Relaxed structures from a DFT study of Si on Ga's site next to a vacancy of As in GaAs (F-43m)

They can include metastable forms and reference structures, such as a clean host or a free molecule. Learned potentials proposed many of the starting structures, and made any amorphous part.

A periodic cell (As127Ga127Si, charge +2), relaxed in DD-r2SCAN (8.6% exact exchange):
255
Lattice="-11.3151 11.3151 11.3151 11.3151 -11.3151 11.3151 11.3151 11.3151 -11.3151" pbc="T T T"
As 12.638 9.969 -9.969
As 9.969 12.638 -9.969
Ga 11.287 8.5 -8.5
Ga 8.499 11.287 -8.5
As 7.068 7.068 -7.068
As 12.722 7.09 -7.09
As 9.895 9.896 -7.061
As 7.089 12.723 -7.09
Ga 5.655 5.656 -5.656
Ga 11.312 5.666 -5.666
Ga 16.961 5.664 -5.664
Ga 14.134 8.485 -5.659
Ga 5.665 11.313 -5.666
Ga 8.485 14.134 -5.659
Ga 5.664 16.962 -5.664
Ga 8.479 8.479 -5.648
Ga 11.308 11.309 -5.645
As 7.074 4.244 -4.244
As 12.727 4.25 -4.249
As 18.375 4.244 -4.244
As 4.244 7.075 -4.244
As 9.9 7.071 -4.241
As 15.552 7.073 -4.246
As 7.07 9.901 -4.241
As 12.727 9.898 -4.239
As 4.249 12.728 -4.249
As 9.897 12.728 -4.239
As 7.073 15.553 -4.246
As 4.243 18.376 -4.244
Ga 5.699 2.818 -2.818
Ga 11.319 2.831 -2.831
Ga 16.96 2.828 -2.828
Ga 2.818 5.7 -2.818
Ga 8.492 5.656 -2.825
Ga 14.14 5.658 -2.831
Ga 5.655 8.493 -2.825
Ga 11.313 8.484 -2.825
Ga 2.831 11.32 -2.831
Ga 8.484 11.314 -2.825
Ga 5.657 14.141 -2.831
Ga 2.828 16.96 -2.828
As 7.102 1.414 -1.414
As 12.728 1.415 -1.415
As 18.373 1.411 -1.411
As 4.249 4.25 -1.445
As 9.907 4.245 -1.413
As 15.553 4.242 -1.414
As 1.413 7.103 -1.414
As 7.073 7.073 -1.418
As 12.73 7.07 -1.414
As 4.245 9.907 -1.413
As 9.898 9.899 -1.413
As 1.414 12.729 -1.415
As 7.07 12.73 -1.414
As 4.241 15.554 -1.414
As 1.411 18.374 -1.411
Si 0.189 0.189 -0.189
Ga 5.699 0.01 -0.01
Ga 11.317 0 0
Ga 16.959 -0.006 0.007
Ga 8.506 2.837 0.01
Ga 14.141 2.827 0.002
Ga 19.802 2.776 0.018
Ga 16.978 5.64 -0.001
Ga 0.01 5.699 -0.01
Ga 5.676 5.677 0.021
Ga 11.32 5.66 0.003
Ga 2.836 8.507 0.01
Ga 8.488 8.488 0.006
Ga 14.149 8.478 -0.003
Ga -0.001 11.318 0
Ga 5.659 11.32 0.003
Ga 2.826 14.142 0.002
Ga 8.477 14.149 -0.003
Ga -0.007 16.96 0.007
Ga 5.64 16.979 -0.001
Ga 2.775 19.803 0.018
Ga 3.04 3.04 0.24
As 7.072 -1.417 1.418
As 12.728 -1.416 1.416
As 18.375 -1.419 1.419
As 4.259 1.373 1.441
As 9.907 1.415 1.421
As 15.553 1.413 1.417
As 7.078 4.243 1.42
As 12.728 4.242 1.416
As 18.401 4.222 1.414
As 1.372 4.26 1.441
As -1.418 7.073 1.418
As 4.243 7.078 1.42
As 9.901 7.071 1.416
As 15.564 7.062 1.412
As 1.414 9.907 1.421
As 7.071 9.901 1.416
As 12.729 9.895 1.408
As -1.417 12.729 1.416
As 4.242 12.729 1.416
As 9.894 12.73 1.408
As 1.412 15.554 1.417
As 7.061 15.565 1.413
As -1.42 18.376 1.419
As 4.221 18.401 1.414
Ga 5.645 -2.827 2.827
Ga 11.308 -2.827 2.827
Ga 16.963 -2.836 2.836
Ga 2.775 -0.018 2.828
Ga 8.49 0.002 2.828
Ga 14.139 -0.001 2.831
Ga -0.019 2.776 2.828
Ga 11.318 2.834 2.837
Ga 16.973 2.819 2.83
Ga -2.827 5.645 2.827
Ga 14.15 5.65 2.826
Ga 8.493 5.665 2.84
Ga 0.002 8.49 2.828
Ga 5.664 8.494 2.84
Ga 11.317 8.487 2.825
Ga -2.827 11.309 2.827
Ga 2.834 11.319 2.837
Ga 8.486 11.317 2.825
Ga -0.002 14.14 2.831
Ga 5.649 14.15 2.826
Ga -2.836 16.963 2.836
Ga 2.819 16.974 2.83
Ga 5.679 2.844 2.858
Ga 2.844 5.68 2.858
As 7.064 -4.239 4.239
As 12.733 -4.242 4.242
As 4.221 -1.414 4.229
As 9.899 -1.414 4.244
As 15.556 -1.414 4.245
As 12.729 1.415 4.245
As -1.415 4.222 4.229
As 15.56 4.237 4.242
As -4.24 7.064 4.239
As 12.723 7.064 4.238
As -1.414 9.9 4.244
As 9.897 9.898 4.242
As -4.242 12.733 4.242
As 1.414 12.73 4.245
As 7.063 12.723 4.239
As -1.415 15.556 4.245
As 4.237 15.561 4.242
As 1.411 1.411 4.256
As 7.076 1.408 4.251
As 4.243 4.244 4.255
As 9.902 4.25 4.253
As 1.408 7.077 4.251
As 7.075 7.076 4.251
As 4.249 9.903 4.253
Ga 11.294 -5.638 5.638
Ga 14.159 8.457 5.636
Ga -5.639 11.294 5.638
Ga 8.457 14.159 5.636
Ga 8.474 -2.821 5.65
Ga 14.139 -2.822 5.659
Ga 5.64 0.001 5.652
Ga 11.312 0.005 5.655
Ga 2.828 2.828 5.67
Ga 8.489 2.835 5.665
Ga 14.145 2.826 5.658
Ga 0 5.64 5.652
Ga 5.664 5.664 5.669
Ga 11.316 5.663 5.675
Ga -2.822 8.475 5.65
Ga 2.834 8.489 5.665
Ga 8.488 8.488 5.67
Ga 0.005 11.312 5.655
Ga 5.663 11.316 5.675
Ga -2.823 14.14 5.659
Ga 2.825 14.146 5.658
As 12.76 -7.065 7.065
As 9.895 -4.237 7.072
As 7.061 -1.412 7.066
As 12.728 -1.408 7.07
As 4.241 1.414 7.076
As 9.898 1.414 7.073
As 1.413 4.242 7.076
As 7.073 4.246 7.078
As 12.728 4.239 7.073
As -1.413 7.062 7.066
As 4.245 7.073 7.078
As 9.9 7.086 7.093
As -4.237 9.895 7.072
As 1.413 9.899 7.073
As 7.086 9.901 7.093
As 12.687 9.874 7.055
As -1.408 12.729 7.07
As 4.238 12.729 7.074
As 9.874 12.688 7.055
As -7.066 12.76 7.065
Ga 11.074 -8.275 8.275
Ga -8.275 11.075 8.275
Ga 8.457 -5.635 8.471
Ga 5.649 -2.826 8.48
Ga 11.304 -2.808 8.478
Ga 2.826 -0.002 8.489
Ga 8.477 0.004 8.481
Ga -0.002 2.827 8.489
Ga 5.657 2.831 8.489
Ga 11.313 2.826 8.489
Ga -2.826 5.65 8.48
Ga 2.83 5.658 8.489
Ga 8.485 5.659 8.496
Ga -5.636 8.457 8.471
Ga 0.003 8.478 8.481
Ga 5.658 8.485 8.496
Ga 11.296 8.488 8.54
Ga -2.809 11.305 8.478
Ga 2.826 11.313 8.489
Ga 8.487 11.297 8.54
As 9.874 -7.055 9.943
As 7.063 -4.238 9.907
As 4.242 -1.416 9.901
As 9.894 -1.408 9.9
As 1.414 1.415 9.901
As 7.07 1.415 9.9
As -1.417 4.242 9.901
As 4.249 4.25 9.902
As 9.898 4.239 9.902
As -4.239 7.064 9.907
As 1.414 7.07 9.9
As 7.089 7.09 9.907
As -7.056 9.874 9.943
As -1.408 9.895 9.9
As 4.238 9.898 9.902
As 9.969 9.969 9.992
Ga 8.486 -2.825 11.313
Ga -0.001 0 11.312
Ga 5.659 -0.003 11.31
Ga 2.831 2.831 11.31
Ga 8.484 2.825 11.316
Ga -0.003 5.66 11.31
Ga 5.666 5.666 11.317
Ga -2.825 8.487 11.313
Ga 2.824 8.484 11.316
Ga 8.499 8.5 11.343
As 7.071 -1.416 12.729
As 4.245 1.413 12.723
As 1.413 4.245 12.723
As 7.07 4.241 12.729
As -1.416 7.071 12.729
As 4.241 7.071 12.729
Ga 5.664 -2.84 14.136
Ga 2.836 -0.01 14.123
Ga -0.011 2.837 14.123
Ga 5.655 2.825 14.137
Ga -2.841 5.665 14.136
Ga 2.824 5.656 14.137
As 1.413 1.414 15.528
As 4.243 -1.42 15.552
As -1.42 4.243 15.552
As 4.244 4.244 15.555
Ga 0.01 0.01 16.931
Ga 2.818 2.818 16.93

A periodic cell (As127Ga127Si), relaxed in DD-r2SCAN (8.6% exact exchange):
255
Lattice="-11.3151 11.3151 11.3151 11.3151 -11.3151 11.3151 11.3151 11.3151 -11.3151" pbc="T T T"
As 9.903 9.901 -7.079
Ga 8.484 8.493 -5.665
Ga 8.488 14.115 -5.671
Ga 5.657 16.958 -5.657
Ga 11.326 5.663 -5.648
As 7.047 15.499 -4.268
As 12.733 4.24 -4.228
As 7.073 4.267 -4.241
As 9.905 7.085 -4.248
As 7.065 9.901 -4.249
As 9.907 12.718 -4.245
As 4.244 18.379 -4.245
Ga 11.34 2.844 -2.766
Ga 5.647 2.862 -2.836
Ga 8.488 5.683 -2.826
Ga 14.154 5.67 -2.833
Ga 5.649 8.493 -2.83
Ga 11.329 8.498 -2.84
Ga 8.484 11.312 -2.831
Ga 5.643 14.115 -2.826
Ga 2.831 16.967 -2.822
As 1.417 1.42 -1.414
As 18.38 1.417 -1.416
As 7.067 1.452 -1.371
As 4.24 4.257 -1.405
As 9.906 4.278 -1.409
As 15.561 4.256 -1.414
As 7.066 7.085 -1.41
As 12.738 7.086 -1.418
As 4.235 9.901 -1.411
As 9.901 9.9 -1.413
As 1.411 12.729 -1.413
As 7.069 12.718 -1.408
As 4.248 15.55 -1.414
As 1.417 18.383 -1.408
As 12.701 1.412 -1.308
Ga 0.002 -0.001 0
Ga 2.843 2.818 0.006
Ga 8.548 2.844 0.026
Ga 14.154 2.858 0.025
Ga 0.005 5.651 0.002
Ga 5.666 5.663 0.011
Ga 11.324 5.686 0.01
Ga 2.825 8.486 0.006
Ga 8.475 8.498 0.015
Ga -0.001 11.314 0.003
Ga 5.649 11.312 0.011
Ga 2.829 14.14 0.005
Ga 0.001 16.966 0.005
As 12.659 -1.3 1.345
As 1.423 -1.414 1.412
As -1.414 1.414 1.412
As 4.277 1.396 1.401
As 10.006 1.412 1.387
As 15.565 1.428 1.417
As 1.424 4.24 1.421
As 7.087 4.24 1.419
As 12.74 4.278 1.426
As -1.409 7.068 1.418
As 4.238 7.072 1.428
As 9.896 7.086 1.424
As 1.411 9.901 1.423
As 7.043 9.896 1.444
As -1.415 12.735 1.417
As 4.235 12.724 1.429
As 9.894 12.719 1.421
As 1.42 15.555 1.424
Ga 8.521 -0.022 2.736
Ga 2.852 -0.005 2.821
Ga 14.123 0.024 2.809
Ga 19.799 -0.009 2.815
Ga 0.004 2.825 2.83
Ga 5.668 2.822 2.828
Ga 16.979 2.832 2.83
Ga 11.339 2.858 2.839
Ga -2.823 5.652 2.832
Ga 2.824 5.664 2.848
Ga 8.481 5.67 2.84
Ga 14.153 5.68 2.839
Ga 0 8.482 2.837
Ga 11.314 8.496 2.838
Ga -2.82 11.315 2.833
Ga 8.472 11.314 2.841
Ga 0.005 14.133 2.843
Ga 5.659 14.143 2.831
Ga 2.847 16.979 2.825
Ga 0.005 19.801 2.826
Ga 5.611 8.493 2.878
Ga 2.82 11.311 2.853
As 18.38 -4.234 4.236
As 4.32 -1.428 4.168
As 9.905 -1.409 4.217
As 15.538 -1.408 4.224
As 1.428 1.409 4.236
As 7.108 1.393 4.193
As 18.385 1.399 4.232
As -1.415 4.235 4.248
As 4.245 4.239 4.243
As 15.555 4.243 4.241
As 9.9 4.256 4.247
As -4.246 7.064 4.244
As -4.235 12.735 4.247
As -1.406 15.572 4.241
As 4.242 15.554 4.246
As 1.427 18.387 4.238
As 12.731 1.428 4.251
As 1.399 7.075 4.272
As 7.057 7.078 4.258
As 12.729 7.083 4.252
As -1.415 9.898 4.253
As 4.167 9.887 4.32
As 9.894 9.903 4.254
As 1.4 12.711 4.277
As 7.052 12.723 4.26
Ga 2.877 -2.822 5.612
Ga 8.498 -2.822 5.638
Ga 14.133 -2.824 5.642
Ga 5.681 -0.002 5.622
Ga 11.307 0.001 5.645
Ga 16.96 -0.005 5.646
Ga 8.484 2.823 5.64
Ga -2.837 14.177 5.648
Ga 16.966 -5.643 5.651
Ga 0.01 -0.004 5.65
Ga 2.83 2.828 5.66
Ga 14.145 2.832 5.665
Ga -0.011 5.654 5.677
Ga 5.636 5.666 5.668
Ga 11.313 5.666 5.666
Ga -2.802 8.447 5.652
Ga 8.477 8.491 5.669
Ga 0.015 11.258 5.706
Ga 5.621 11.313 5.682
Ga 11.314 11.312 5.669
Ga 2.827 14.137 5.669
Ga 2.7 8.504 5.79
As 1.443 -1.419 7.044
As 12.725 -7.061 7.061
As 4.257 -4.237 7.058
As 9.897 -4.244 7.062
As 15.55 -4.234 7.066
As 7.081 -1.412 7.058
As 12.718 -1.417 7.064
As 4.259 1.408 7.053
As 9.898 1.417 7.066
As 15.546 1.399 7.071
As 1.409 4.237 7.078
As 7.065 4.241 7.062
As 12.728 4.246 7.076
As -1.439 7.044 7.099
As 4.214 7.08 7.092
As 9.896 7.077 7.08
As -4.245 9.858 7.071
As 7.057 9.903 7.082
As -7.069 12.735 7.08
As 4.192 12.708 7.109
As -1.371 12.767 7.068
As 7.062 15.556 7.066
As 1.187 9.826 7.302
Ga -3.036 11.549 8.28
Ga -2.875 5.601 8.441
Ga 11.315 -8.481 8.481
Ga 8.483 -5.661 8.479
Ga 14.138 -5.649 8.48
Ga 5.668 -2.824 8.478
Ga 11.308 -2.831 8.481
Ga 2.84 -0.001 8.473
Ga 8.484 0.004 8.481
Ga 14.13 -0.009 8.484
Ga -0.007 2.824 8.494
Ga 5.647 2.837 8.482
Ga 11.311 2.828 8.486
Ga 2.785 5.682 8.5
Ga 8.478 5.654 8.484
Ga -5.663 8.447 8.514
Ga 5.637 8.493 8.499
Ga 11.314 8.484 8.496
Ga -8.483 11.315 8.496
Ga 2.735 11.293 8.522
Ga 8.48 11.32 8.485
Ga 5.639 14.138 8.485
Ga -0.468 8.464 8.908
As 9.9 -7.071 9.898
As 7.079 -4.238 9.897
As 12.726 -4.241 9.902
As 4.253 -1.412 9.895
As 9.9 -1.411 9.899
As 1.42 1.404 9.895
As 7.068 1.421 9.898
As -1.417 4.243 9.899
As 9.898 4.244 9.901
As 4.221 4.253 9.898
As -4.217 7.044 9.877
As 1.352 7.089 9.925
As 7.062 7.071 9.898
As -7.063 9.898 9.901
As 4.216 9.906 9.906
As 9.898 9.904 9.901
Ga -2.408 8.464 10.848
Si -0.174 11.236 11.142
Ga 8.485 -8.487 11.312
Ga 5.665 -5.649 11.314
Ga 2.838 -2.819 11.315
Ga 8.495 -2.831 11.315
Ga 0.002 -0.001 11.318
Ga 5.668 -0.003 11.314
Ga -2.822 2.824 11.309
Ga 2.838 2.811 11.314
Ga 8.48 2.834 11.316
Ga 0.033 5.616 11.349
Ga -5.639 5.654 11.305
Ga 5.632 5.671 11.312
Ga -8.478 8.482 11.315
Ga 2.771 8.516 11.316
Ga 8.48 8.484 11.309
Ga -5.61 11.258 11.331
Ga 5.644 11.316 11.308
As -4.014 9.826 12.503
As 7.075 -7.069 12.728
As 4.251 -4.233 12.73
As 1.419 -1.413 12.735
As 7.083 -1.414 12.732
As 4.255 1.405 12.733
As -4.238 4.237 12.725
As 1.432 4.201 12.748
As 7.061 4.254 12.726
As -7.044 7.075 12.715
As -1.391 7.089 12.668
As 4.21 7.093 12.722
As 9.901 7.074 12.727
As 7.063 9.898 12.719
Ga -5.526 8.504 14.016
Ga 5.668 -2.828 14.145
Ga 2.834 0.002 14.15
Ga 5.657 2.835 14.144
Ga -2.816 5.682 14.1
Ga 2.824 5.658 14.14
Ga 8.479 5.666 14.139
Ga 0 8.516 14.087
Ga 5.642 8.491 14.134
Ga -0.002 2.811 14.154
As -1.418 4.253 15.537
As -4.224 7.08 15.53
As 1.406 7.093 15.526
As 4.249 -1.419 15.565
As 1.417 1.405 15.571
As 4.243 4.248 15.559
Ga -0.003 5.671 16.948
Ga 2.829 -2.828 16.984
Ga 5.653 0.013 16.969
Ga -2.834 2.837 16.963
Ga 2.828 2.835 16.972
Ga -5.648 5.666 16.952
As 1.416 -1.414 18.399
As -1.418 1.421 18.384

A periodic cell (As127Ga127Si), relaxed in r2SCAN:
255
Lattice="-11.3357 11.3357 11.3357 11.3357 -11.3357 11.3357 11.3357 11.3357 -11.3357" pbc="T T T"
As 9.921 9.919 -7.092
Ga 11.346 5.673 -5.658
Ga 8.499 8.509 -5.675
Ga 8.503 14.142 -5.681
Ga 5.667 16.988 -5.668
As 9.923 7.097 -4.256
As 7.078 9.919 -4.256
As 9.925 12.741 -4.253
As 7.06 15.529 -4.275
As 4.251 18.412 -4.253
As 12.756 4.247 -4.235
As 7.086 4.274 -4.249
Ga 11.36 2.848 -2.772
Ga 5.659 2.866 -2.842
Ga 8.504 5.693 -2.831
Ga 14.179 5.68 -2.838
Ga 5.66 8.509 -2.836
Ga 11.349 8.513 -2.845
Ga 8.499 11.332 -2.836
Ga 5.654 14.142 -2.832
Ga 2.836 16.998 -2.828
As 1.419 1.422 -1.416
As 18.414 1.42 -1.419
As 7.08 1.453 -1.374
As 4.248 4.264 -1.408
As 9.924 4.285 -1.411
As 15.589 4.264 -1.417
As 1.414 7.086 -1.416
As 7.079 7.097 -1.412
As 12.761 7.099 -1.421
As 4.243 9.919 -1.413
As 9.919 9.918 -1.416
As 7.082 12.741 -1.41
As 1.414 12.752 -1.416
As 4.256 15.579 -1.416
As 1.419 18.416 -1.411
As 12.723 1.413 -1.311
Ga 0.002 0 0
Ga 2.848 2.823 0.006
Ga 8.563 2.848 0.025
Ga 14.178 2.862 0.024
Ga 0.005 5.661 0.002
Ga 5.677 5.673 0.011
Ga 11.344 5.695 0.009
Ga 2.83 8.501 0.006
Ga 8.49 8.513 0.015
Ga 0 11.335 0.003
Ga 5.66 11.332 0.01
Ga 2.835 14.166 0.004
Ga 0.001 16.997 0.005
As 12.681 -1.304 1.346
As 1.425 -1.417 1.415
As -1.417 1.417 1.415
As 4.284 1.398 1.404
As 10.024 1.413 1.388
As 15.593 1.43 1.419
As 1.426 4.248 1.424
As 7.1 4.247 1.421
As 12.763 4.285 1.428
As -1.412 7.081 1.42
As 4.246 7.085 1.43
As 9.914 7.099 1.426
As 1.414 9.919 1.426
As 7.056 9.915 1.446
As 4.243 12.747 1.431
As 9.912 12.743 1.423
As -1.417 12.758 1.42
As 1.423 15.583 1.427
As -1.416 18.422 1.414
Ga 8.536 -0.022 2.741
Ga 2.857 -0.004 2.826
Ga 14.148 0.024 2.813
Ga 19.835 -0.009 2.821
Ga 0.004 2.83 2.835
Ga 5.678 2.827 2.833
Ga 17.01 2.837 2.835
Ga 11.359 2.862 2.844
Ga -2.828 5.662 2.837
Ga 8.497 5.68 2.845
Ga 14.178 5.689 2.843
Ga -0.001 8.498 2.843
Ga 11.334 8.511 2.843
Ga -2.825 11.335 2.838
Ga 8.488 11.335 2.846
Ga 0.005 14.159 2.849
Ga 5.67 14.169 2.836
Ga 2.852 17.01 2.83
Ga 0.005 19.837 2.831
Ga 2.829 5.674 2.853
Ga 5.622 8.508 2.882
Ga 2.825 11.331 2.858
As 18.414 -4.242 4.243
As 4.327 -1.43 4.176
As 9.923 -1.412 4.225
As 15.566 -1.41 4.231
As 1.43 1.411 4.244
As 7.12 1.395 4.201
As 18.418 1.401 4.24
As 15.583 4.251 4.249
As -1.409 15.6 4.249
As 1.429 18.421 4.246
As 12.754 1.43 4.258
As -1.417 4.243 4.257
As 4.253 4.247 4.251
As 9.918 4.264 4.255
As -4.254 7.077 4.252
As 1.402 7.088 4.279
As 7.071 7.091 4.265
As 12.752 7.095 4.26
As -1.418 9.916 4.261
As 4.176 9.905 4.327
As 9.912 9.921 4.261
As 1.403 12.734 4.285
As 7.065 12.746 4.267
As -4.243 12.758 4.254
As 4.25 15.582 4.254
Ga 2.881 -2.827 5.623
Ga 8.513 -2.828 5.648
Ga 5.691 -0.001 5.633
Ga 16.996 -5.654 5.662
Ga 14.159 -2.829 5.653
Ga 0.01 -0.003 5.661
Ga 11.327 0.001 5.655
Ga 16.991 -0.005 5.656
Ga 2.835 2.833 5.67
Ga 8.5 2.828 5.65
Ga 14.17 2.837 5.675
Ga -0.011 5.665 5.687
Ga 5.647 5.676 5.678
Ga 11.334 5.676 5.676
Ga -2.807 8.463 5.663
Ga 8.492 8.507 5.679
Ga 0.015 11.279 5.716
Ga 5.632 11.334 5.692
Ga 11.334 11.332 5.679
Ga -2.843 14.201 5.659
Ga 2.833 14.163 5.679
Ga 2.706 8.519 5.799
As 12.748 -7.074 7.074
As 9.915 -4.252 7.075
As 4.264 -4.245 7.071
As 15.578 -4.242 7.079
As 1.445 -1.421 7.057
As 7.093 -1.414 7.071
As 12.741 -1.419 7.077
As 4.266 1.41 7.066
As 9.916 1.42 7.079
As 15.574 1.401 7.084
As 1.411 4.245 7.091
As 7.078 4.248 7.075
As 12.751 4.254 7.089
As -1.44 7.06 7.113
As 4.222 7.093 7.105
As 9.914 7.09 7.093
As -4.252 9.876 7.084
As 7.07 9.921 7.094
As 4.2 12.731 7.121
As -7.082 12.758 7.093
As -1.374 12.789 7.081
As 7.075 15.584 7.079
As 1.191 9.843 7.314
Ga -3.034 11.562 8.302
Ga 11.336 -8.496 8.497
Ga 8.499 -5.671 8.495
Ga 14.164 -5.66 8.496
Ga 5.678 -2.829 8.493
Ga 11.329 -2.836 8.496
Ga 2.845 -0.001 8.489
Ga 8.499 0.004 8.497
Ga 14.156 -0.009 8.5
Ga -0.007 2.83 8.51
Ga 5.657 2.842 8.498
Ga 11.332 2.833 8.501
Ga -2.88 5.613 8.457
Ga 2.79 5.693 8.515
Ga 8.494 5.665 8.499
Ga -5.673 8.463 8.529
Ga 5.647 8.508 8.514
Ga 11.335 8.5 8.512
Ga -8.499 11.335 8.512
Ga 2.74 11.313 8.536
Ga 8.496 11.34 8.5
Ga 5.649 14.164 8.501
Ga -0.468 8.486 8.925
As 9.918 -7.084 9.917
As 7.092 -4.246 9.915
As 4.26 -1.414 9.913
As 9.918 -1.413 9.917
As 1.422 1.407 9.913
As 7.081 1.424 9.916
As -1.42 4.252 9.917
As 4.229 4.261 9.916
As 9.916 4.252 9.919
As -4.223 7.06 9.896
As 1.354 7.103 9.942
As 7.075 7.084 9.916
As -7.076 9.916 9.919
As 4.224 9.924 9.924
As 9.916 9.922 9.919
Ga -2.412 8.486 10.868
Si -0.177 11.253 11.16
Ga 8.5 -8.502 11.333
Ga 5.675 -5.66 11.335
Ga 2.843 -2.824 11.335
Ga 8.511 -2.836 11.336
Ga 0.002 -0.001 11.339
Ga 5.678 -0.004 11.335
Ga -2.827 2.83 11.329
Ga 2.843 2.817 11.335
Ga 8.496 2.84 11.337
Ga -5.649 5.665 11.326
Ga 5.643 5.681 11.333
Ga -8.494 8.498 11.336
Ga 2.776 8.531 11.337
Ga 8.496 8.5 11.33
Ga 5.654 11.337 11.328
Ga 0.032 5.628 11.369
Ga -5.621 11.279 11.352
As -4.023 9.843 12.528
As -4.245 4.245 12.748
As 7.073 4.262 12.749
As -7.057 7.088 12.738
As -1.394 7.103 12.691
As 4.218 7.106 12.745
As 7.076 9.916 12.742
As 7.088 -7.082 12.752
As 4.259 -4.24 12.753
As 1.422 -1.416 12.758
As 7.096 -1.417 12.755
As 4.262 1.408 12.756
As 1.434 4.209 12.77
Ga -5.538 8.52 14.043
Ga -2.822 5.693 14.126
Ga 0 8.531 14.113
Ga 5.679 -2.833 14.171
Ga 2.839 0.002 14.176
Ga -0.002 2.817 14.179
Ga 5.667 2.84 14.169
Ga 2.829 5.668 14.165
Ga 8.495 5.676 14.165
Ga 5.652 8.507 14.16
As 4.257 -1.422 15.594
As 1.419 1.408 15.599
As -1.42 4.261 15.565
As 4.25 4.256 15.587
As -4.232 7.093 15.559
As 1.408 7.106 15.554
Ga 2.834 -2.833 17.015
Ga 5.664 0.013 17.001
Ga -2.839 2.842 16.994
Ga 2.833 2.84 17.003
Ga -5.659 5.676 16.984
Ga -0.003 5.681 16.979
As 1.419 -1.417 18.432
As -1.42 1.424 18.418
